Computed values

- InGaAl2N4 in Pm: GGA-PBE calculated direct gap E_g,dir 1.786 eV